Simulation summary

The C–Ta complex (C_O–Ta_Hf) in baddeleyite-type HfO2 (charge -2, spin 1/2, on the O site with 4 Hf at a mean 2.20 Å, about C1 symmetry, nucleus: Hf with 6 O at 2.08 to 2.30 Å and 1 C at 2.15 Å, 3.9 Å from the atom with the most spin) was studied in HSE06 hybrid DFT (remark: hardly checked against measurements for such a metal; the isotropic part lacks core polarization), where its ¹⁷⁷Hf isotropic hyperfine parameter a_iso equals 11.4 MHz and its dipolar ¹⁷⁷Hf hyperfine coupling constant T (A∥ = a_iso + 2T) equals 0.96 MHz.
The N–Y complex (N_O–Y_Zr) in ordered Hf0.5Zr0.5O2 in Pc, No. 7 (polar orthorhombic phase, Hf and Zr in alternate (001) planes, charge +1, spin 1/2, on the O site with 2 Hf and 1 Zr at a mean 2.11 Å, about C1 symmetry, nucleus: Hf with 6 O at 2.01 to 2.20 Å and 1 N at 2.16 Å, 2.16 Å from the atom with the most spin) was studied in PBEsol on HSE06 geometries (remark: the isotropic part lacks core polarization), where its ¹⁷⁷Hf isotropic hyperfine parameter a_iso equals -10.7 MHz and its dipolar ¹⁷⁷Hf hyperfine coupling constant T (A∥ = a_iso + 2T) equals 0.59 MHz.